Relaxed structures from a DFT study of HNMe2 adsorbed on α-cristobalite SiO2(101) with 4.9 Si-H per nm²

They can include metastable forms and reference structures, such as a clean host or a free molecule. Learned potentials proposed many of the starting structures, and made any amorphous part.

A slab (C2H23NO56Si32), relaxed in r2SCAN+rVV10 with the first 40 atoms held:
114
Lattice="12.8567 0 0 -2.0524 12.6918 0 0 0 29" pbc="T T F"
H 7.08 2.814 5
H 3.353 5.987 5
H -0.375 9.16 5
H 8.755 12.333 5
H 1.73 0.184 5.474
H 10.859 3.357 5.474
H 7.132 6.53 5.474
H 3.405 9.703 5.474
O 5.86 1.102 6.332
O 2.133 4.275 6.332
O 11.262 7.448 6.332
O 7.535 10.621 6.332
Si 6.589 2.542 6.355
Si 2.862 5.715 6.355
Si -0.866 8.888 6.355
Si 8.264 12.061 6.355
Si 2.254 0.294 6.843
O 9.267 0.518 6.773
Si 11.383 3.467 6.843
O 5.539 3.691 6.773
Si 7.656 6.64 6.843
O 1.812 6.864 6.773
Si 3.929 9.813 6.843
O 10.941 10.037 6.773
O 0 2.816 6.898
O 9.129 5.989 6.898
O 5.402 9.162 6.898
O 1.675 12.335 6.898
Si 5.232 0.017 7.345
O 2.383 1.84 7.29
Si 1.505 3.19 7.345
O 11.512 5.013 7.29
Si 10.634 6.363 7.345
O 7.785 8.186 7.29
Si 6.907 9.536 7.345
O 4.058 11.358 7.29
O 7.806 2.577 7.414
O 4.078 5.75 7.414
O 0.351 8.923 7.414
O 9.48 12.096 7.414
Si 9.104 1.719 7.844
Si 5.376 4.892 7.844
Si 1.649 8.064 7.842
Si 10.779 11.239 7.843
O 10.407 2.672 7.866
O 6.679 5.848 7.865
O 2.953 9.02 7.865
O -0.773 12.191 7.866
O 5.264 0.641 8.837
O 1.528 3.818 8.832
O 10.673 6.985 8.837
O 6.94 10.172 8.831
O 8.901 1.122 9.329
O 5.175 4.296 9.329
O 1.439 7.47 9.323
O 10.585 10.642 9.332
Si 4.705 0.365 10.323
O 0.192 2.166 10.349
Si 0.942 3.61 10.327
O 9.312 5.276 10.287
Si 10.11 6.684 10.317
O 5.678 8.446 10.335
Si 6.397 9.891 10.321
O 1.922 11.612 10.327
O 3.654 1.516 10.739
O -0.048 4.803 10.72
O 9.082 7.87 10.731
O 5.344 11.037 10.749
Si 9.512 1.279 10.816
Si 5.777 4.437 10.821
O 3.553 6.953 10.839
Si 2.067 7.586 10.802
Si -1.659 10.814 10.816
O 10.978 0.61 10.9
O 7.238 3.754 10.908
O -0.195 10.136 10.922
O 9.657 2.832 11.243
O -1.521 12.371 11.227
Si 12.483 1.025 11.341
Si 8.748 4.168 11.323
O 5.944 5.988 11.255
Si 5.046 7.334 11.327
O 2.202 9.143 11.252
Si 1.328 10.5 11.341
O 5.911 0.396 11.4
O 2.172 3.584 11.388
O 11.271 6.674 11.428
O 7.618 9.942 11.382
O 8.524 0.513 11.838
Si 3.471 2.724 11.812
O 4.781 3.677 11.835
O 1.131 6.801 11.835
Si 8.917 9.072 11.803
O 10.229 10.025 11.846
Si 5.174 12.242 11.826
Si -0.235 5.911 11.972
H 12.519 1.497 12.734
H 8.796 4.699 12.696
H 5.049 7.843 12.709
H 1.379 11.006 12.724
H -0.319 4.96 13.099
H 3.286 2.185 13.165
H 8.721 8.546 13.16
H 4.991 11.709 13.181
H -0.86 8.173 13.266
N -0.622 7.296 13.722
H 10.229 6.691 13.81
H 1.337 7.977 14.038
C 11.076 6.821 14.48
C 0.539 7.49 14.593
H 11.323 5.853 14.919
H 0.895 6.512 14.922
H 10.798 7.51 15.283
H 0.29 8.086 15.477

A slab (C2H23NO56Si32), relaxed in r2SCAN+rVV10 with the first 40 atoms held:
114
Lattice="12.8567 0 0 -2.0524 12.6918 0 0 0 29" pbc="T T F"
H 7.08 2.814 5
H 3.353 5.987 5
H -0.375 9.16 5
H 8.755 12.333 5
H 1.73 0.184 5.474
H 10.859 3.357 5.474
H 7.132 6.53 5.474
H 3.405 9.703 5.474
O 5.86 1.102 6.332
O 2.133 4.275 6.332
O 11.262 7.448 6.332
O 7.535 10.621 6.332
Si 6.589 2.542 6.355
Si 2.862 5.715 6.355
Si -0.866 8.888 6.355
Si 8.264 12.061 6.355
Si 2.254 0.294 6.843
O 9.267 0.518 6.773
Si 11.383 3.467 6.843
O 5.539 3.691 6.773
Si 7.656 6.64 6.843
O 1.812 6.864 6.773
Si 3.929 9.813 6.843
O 10.941 10.037 6.773
O 0 2.816 6.898
O 9.129 5.989 6.898
O 5.402 9.162 6.898
O 1.675 12.335 6.898
Si 5.232 0.017 7.345
O 2.383 1.84 7.29
Si 1.505 3.19 7.345
O 11.512 5.013 7.29
Si 10.634 6.363 7.345
O 7.785 8.186 7.29
Si 6.907 9.536 7.345
O 4.058 11.358 7.29
O 7.806 2.577 7.414
O 4.078 5.75 7.414
O 0.351 8.923 7.414
O 9.48 12.096 7.414
Si 9.103 1.719 7.843
Si 5.378 4.896 7.843
Si 1.654 8.067 7.845
Si 10.777 11.238 7.844
O 10.409 2.672 7.866
O 6.687 5.839 7.862
O 2.95 9.027 7.863
O -0.775 12.192 7.865
O 5.269 0.638 8.837
O 1.537 3.809 8.84
O 10.666 6.981 8.84
O 6.928 10.155 8.836
O 8.89 1.128 9.327
O 5.171 4.317 9.335
O 1.481 7.479 9.338
O 10.562 10.648 9.328
Si 4.691 0.368 10.316
O 0.217 2.119 10.346
Si 0.969 3.549 10.325
O 9.361 5.262 10.327
Si 10.092 6.705 10.321
O 5.594 8.388 10.264
Si 6.324 9.818 10.3
O 1.828 11.662 10.31
O 3.685 1.568 10.717
O -0.064 4.721 10.729
O 9.046 7.86 10.727
O 5.289 10.997 10.716
Si 9.483 1.26 10.822
Si 5.787 4.501 10.815
Si 2.067 7.667 10.834
Si -1.715 10.799 10.827
O 10.959 0.611 10.901
O 7.233 3.785 10.911
O -0.25 10.128 10.925
O 3.53 7.035 11.007
O 5.978 6.04 11.244
O 9.622 2.808 11.275
Si 8.745 4.166 11.348
O 2.167 9.224 11.26
Si 1.254 10.554 11.345
O -1.552 12.351 11.258
O 5.88 0.354 11.41
Si 12.462 1.005 11.352
O 2.173 3.586 11.41
O 11.291 6.745 11.408
O 7.525 9.878 11.393
Si 5.058 7.375 11.482
O 8.495 0.467 11.818
Si 3.503 2.747 11.809
O 4.775 3.75 11.841
Si -0.237 5.915 11.815
O 1.049 6.894 11.831
Si 8.85 9.053 11.812
O 10.136 10.039 11.831
Si 5.147 12.185 11.806
H 5.376 8.258 12.622
H 12.493 1.517 12.732
H 8.786 4.692 12.723
H 1.298 11.087 12.716
H 3.338 2.205 13.164
H -0.398 5.37 13.169
H 3.916 5.423 13.208
H 8.687 8.507 13.165
H 4.979 11.65 13.163
N 4.393 6.273 13.489
H 2.556 7.266 13.69
H 6.165 5.181 13.757
C 3.485 7.134 14.24
C 5.577 5.936 14.274
H 6.19 6.835 14.387
H 3.957 8.111 14.375
H 3.253 6.727 15.231
H 5.322 5.567 15.273

A slab (C2H23NO56Si32), relaxed in r2SCAN+rVV10 with the first 40 atoms held:
114
Lattice="12.8567 0 0 -2.0524 12.6918 0 0 0 29" pbc="T T F"
H 7.08 2.814 5
H 3.353 5.987 5
H -0.375 9.16 5
H 8.755 12.333 5
H 1.73 0.184 5.474
H 10.859 3.357 5.474
H 7.132 6.53 5.474
H 3.405 9.703 5.474
O 5.86 1.102 6.332
O 2.133 4.275 6.332
O 11.262 7.448 6.332
O 7.535 10.621 6.332
Si 6.589 2.542 6.355
Si 2.862 5.715 6.355
Si -0.866 8.888 6.355
Si 8.264 12.061 6.355
Si 2.254 0.294 6.843
O 9.267 0.518 6.773
Si 11.383 3.467 6.843
O 5.539 3.691 6.773
Si 7.656 6.64 6.843
O 1.812 6.864 6.773
Si 3.929 9.813 6.843
O 10.941 10.037 6.773
O 0 2.816 6.898
O 9.129 5.989 6.898
O 5.402 9.162 6.898
O 1.675 12.335 6.898
Si 5.232 0.017 7.345
O 2.383 1.84 7.29
Si 1.505 3.19 7.345
O 11.512 5.013 7.29
Si 10.634 6.363 7.345
O 7.785 8.186 7.29
Si 6.907 9.536 7.345
O 4.058 11.358 7.29
O 7.806 2.577 7.414
O 4.078 5.75 7.414
O 0.351 8.923 7.414
O 9.48 12.096 7.414
Si 9.103 1.719 7.843
Si 5.378 4.896 7.843
Si 1.653 8.067 7.845
Si 10.777 11.238 7.844
O 10.409 2.672 7.866
O 6.686 5.839 7.863
O 2.95 9.027 7.863
O -0.775 12.192 7.865
O 5.268 0.637 8.838
O 1.537 3.808 8.84
O 10.665 6.981 8.839
O 6.929 10.156 8.836
O 8.89 1.127 9.327
O 5.17 4.316 9.335
O 1.478 7.479 9.338
O 10.563 10.648 9.328
Si 4.69 0.365 10.316
O 0.217 2.116 10.343
Si 0.969 3.546 10.325
O 9.361 5.261 10.326
Si 10.093 6.703 10.321
O 5.597 8.389 10.263
Si 6.328 9.82 10.3
O 1.832 11.656 10.309
O 3.68 1.56 10.718
O -0.065 4.716 10.73
O 9.046 7.859 10.728
O 5.291 10.996 10.717
Si 9.484 1.259 10.822
Si 5.786 4.496 10.817
Si 2.066 7.663 10.834
Si -1.713 10.798 10.826
O 10.959 0.609 10.9
O 7.233 3.784 10.91
O -0.249 10.126 10.924
O 3.529 7.029 10.999
O 5.973 6.035 11.248
O 9.623 2.807 11.274
Si 8.745 4.165 11.348
O 2.168 9.219 11.262
Si 1.256 10.55 11.345
O -1.552 12.349 11.258
O 5.88 0.353 11.41
Si 12.463 1.003 11.351
O 2.173 3.582 11.409
O 11.291 6.742 11.407
O 7.527 9.877 11.395
Si 5.056 7.372 11.469
O 8.495 0.467 11.818
Si 3.501 2.74 11.809
O 4.776 3.739 11.84
Si -0.238 5.911 11.816
O 1.049 6.889 11.831
Si 8.852 9.052 11.814
O 10.138 10.037 11.831
Si 5.148 12.185 11.807
H 5.355 8.233 12.628
H 12.494 1.516 12.73
H 8.786 4.691 12.722
H 1.299 11.085 12.715
H 3.334 2.201 13.165
H -0.4 5.367 13.17
H 3.88 5.397 13.237
H 8.689 8.506 13.166
H 4.979 11.65 13.163
N 4.365 6.241 13.519
H 2.541 7.257 13.719
H 6.13 5.137 13.778
C 5.548 5.894 14.299
C 3.467 7.112 14.27
H 6.168 6.788 14.414
H 3.95 8.083 14.409
H 5.296 5.523 15.299
H 3.227 6.707 15.261

A slab (C2H23NO56Si32), relaxed in r2SCAN+rVV10 with the first 40 atoms held:
114
Lattice="12.8567 0 0 -2.0524 12.6918 0 0 0 29" pbc="T T F"
H 7.08 2.814 5
H 3.353 5.987 5
H -0.375 9.16 5
H 8.755 12.333 5
H 1.73 0.184 5.474
H 10.859 3.357 5.474
H 7.132 6.53 5.474
H 3.405 9.703 5.474
O 5.86 1.102 6.332
O 2.133 4.275 6.332
O 11.262 7.448 6.332
O 7.535 10.621 6.332
Si 6.589 2.542 6.355
Si 2.862 5.715 6.355
Si -0.866 8.888 6.355
Si 8.264 12.061 6.355
Si 2.254 0.294 6.843
O 9.267 0.518 6.773
Si 11.383 3.467 6.843
O 5.539 3.691 6.773
Si 7.656 6.64 6.843
O 1.812 6.864 6.773
Si 3.929 9.813 6.843
O 10.941 10.037 6.773
O 0 2.816 6.898
O 9.129 5.989 6.898
O 5.402 9.162 6.898
O 1.675 12.335 6.898
Si 5.232 0.017 7.345
O 2.383 1.84 7.29
Si 1.505 3.19 7.345
O 11.512 5.013 7.29
Si 10.634 6.363 7.345
O 7.785 8.186 7.29
Si 6.907 9.536 7.345
O 4.058 11.358 7.29
O 7.806 2.577 7.414
O 4.078 5.75 7.414
O 0.351 8.923 7.414
O 9.48 12.096 7.414
Si 9.104 1.719 7.844
Si 5.377 4.894 7.845
Si 1.651 8.065 7.847
Si 10.778 11.238 7.844
O 10.408 2.672 7.866
O 6.684 5.843 7.864
O 2.952 9.022 7.864
O -0.775 12.192 7.865
O 5.264 0.638 8.838
O 1.534 3.811 8.838
O 10.667 6.984 8.838
O 6.939 10.163 8.834
O 8.895 1.126 9.328
O 5.167 4.314 9.335
O 1.464 7.473 9.335
O 10.57 10.644 9.328
Si 4.69 0.353 10.317
O 0.218 2.106 10.331
Si 0.968 3.537 10.322
O 9.36 5.261 10.314
Si 10.095 6.701 10.318
O 5.612 8.41 10.258
Si 6.349 9.845 10.303
O 1.864 11.626 10.305
O 3.656 1.524 10.729
O -0.068 4.702 10.736
O 9.046 7.856 10.729
O 5.306 11.008 10.724
Si 9.491 1.263 10.822
Si 5.777 4.471 10.822
Si 2.056 7.633 10.832
Si -1.697 10.792 10.825
O 10.963 0.606 10.904
O 7.238 3.787 10.9
O -0.232 10.121 10.919
O 3.518 6.972 10.953
Si 12.47 0.998 11.348
O 9.63 2.812 11.269
Si 8.748 4.168 11.342
O 5.935 6.013 11.271
O 2.185 9.189 11.257
Si 1.279 10.525 11.342
O -1.545 12.343 11.258
O 5.884 0.36 11.406
O 2.174 3.566 11.402
O 11.289 6.732 11.408
Si 5.034 7.363 11.378
O 7.54 9.876 11.401
O 8.5 0.478 11.823
Si 3.491 2.715 11.814
O 4.793 3.678 11.834
Si -0.243 5.897 11.823
O 1.042 6.875 11.834
Si 8.867 9.047 11.818
O 10.155 10.027 11.829
Si 5.152 12.2 11.815
H 12.507 1.516 12.724
H 8.788 4.697 12.714
H 5.167 8.049 12.664
H 1.324 11.059 12.712
H 3.317 2.185 13.172
H -0.412 5.353 13.175
H 8.701 8.504 13.171
H 4.98 11.662 13.168
H 4.719 4.963 13.707
H 2.406 5.223 13.664
N 4.368 5.883 13.94
C 2.993 5.776 14.397
H 2.558 6.776 14.481
H 6.264 6.513 14.559
C 5.235 6.505 14.925
H 4.926 7.543 15.075
H 2.893 5.283 15.377
H 5.216 6.006 15.906
